At the LDA level, the (010) surface of InAl3As3Sb (Cm) (10.4 Å film) (remark: doubtful: it includes the strain energy of another functional's geometry) shows a surface energy γ of 0.76 J m⁻².

According to PBEsol, the (1 0 0) ZrCoPt2 surface (I4/mmm, #139) (5.8 Å film) has a surface energy γ of 2.59 J m⁻².

At the HSE06 level, the (11-20) surface of CaPtAs (P-6m2) (4.2 Å film) (remark: doubtful: it includes the strain energy of another functional's geometry) shows a surface energy γ of 0.84 J m⁻².

According to PBEsol, the (1 0 0) La3Ni7Cu2 surface (C2/m, #12) (8.2 Å film) has a surface energy γ of 1.51 J m⁻².